Simulation summary

crystal & case & theory & remark & result \\
\hline
amorphous In-Ga-Zn oxide (In:Ga:Zn = 1:3:6) & O atom (neighbours Zn at 1.92 Å (which has 4 O), Zn at 1.92 Å (4 O), Zn at 1.96 Å (4 O), In at 2.15 Å (6 O); 2.64 Å from the defect) at an O vacancy (charge +2; the missing O was bonded to 1 Ga and 2 Zn; nearest metals Zn at 2.3 Å, Zn at 2.4 Å, Ga at 2.5 Å, Zn at 2.9 Å and Ga at 3.0 Å), 1 eV broadening, energy scale calibrated to ZnO's measured peak & r²SCAN with a full core hole & such values missed their lab check; a learned potential made the glass & oxygen K-edge photoabsorption onset (defined by σ reaching 0.25 Mb) 532.19 eV; centre of gravity of the oxygen K-edge X-ray absorption spectrum over 528–548 eV 538.69 eV; O K-edge XANES peak energy (peak 1 of 3) 533.4 eV; energy position of oxygen K-edge XANES peak 2 of 3 536.4 eV; O K-edge absorption peak energy (3rd of 3 peaks) 539.3 eV \\
hydroxylated α-Al$_{2}$O$_{3}$ (0001) facet with bridge-bonded OH at a surface concentration of 15.3/nm² & Si atom (in C4H10O2Si; bonded to 2 O, and to 2 O of the surface) of the adsorbed product of the step O-H* + O-Si(OEt)3* → (O)2Si(OEt)2* + EtOH (earlier: Si(OEt)4 binds at O-H and loses OEt as EtOH), at a coverage of 0.73/nm² & HSE06 ΔSCF on r²SCAN+rVV10 geometries & not checked against measurements; the product may have lower forms & core-level Si 2p3/2 binding-energy shift (relative to Si bonded to 4 O in gaseous Si(OEt)4) -1.12 eV \\